Simulation summary

zirconium(IV) nitride (302) surface (space group Pnma, no. 62) | DFT-r2SCAN (remark: may be polar) | E_surf 1.86 J/m2
CuMg31Ti7NbN32 (space group P1, no. 1) | r²SCANh | E_form -1.14 eV per atom
Ba5Sn3 (space group P63/mcm, no. 193) | r²SCAN+rVV10 (remark: the magnetic order is undecided) | largest atomic magnetic moment 0.09 μB | magnetisation μ_0M 0.02 T | abs((N_↑ − N_↓)/(N_↑ + N_↓)) at E_F 10 % | E(lowest non-FM order) − E(FM) 0.4 meV per magnetic atom
Nb5Rh5GaGe4 (space group I-4, no. 82) | DFT-r2SCAN | E_form -0.61 eV per atom
Ba16InAl7TaSb7S40 (space group Cm, no. 8) | HSEsol | cell volume per atom 26.6 Å³/atom
BiPaO4 (space group I41/amd, no. 141) | DFT-r2SCAN | E_form -2.83 eV per atom
SrAgSi (space group P-6m2, no. 187) | DFT-PBEsol | rigidity modulus 24 GPa | modulus of elasticity 62 GPa
C15 ZrZn2 (211) surface | DFT-r2SCAN | workfunction 3.97 eV
CsCuZnAl4Ge4S12 (space group I-4), neutral Ge vacancy, Ge-rich | r²SCAN+rVV10 | defect formation energy 1.99 eV
ordered Mg0.25Zn0.75O (10-10) surface (space group P63mc, no. 186) | DFT-r2SCAN | VBM depth below vacuum 6.16 eV
Ti3Si5O16 (space group P1, no. 1) | r²SCANh | cell volume per atom 11.7 Å³/atom
NdCuBi2 (space group P4/nmm, no. 129) | r²SCAN+rVV10 | cell volume per atom 25.4 Å³/atom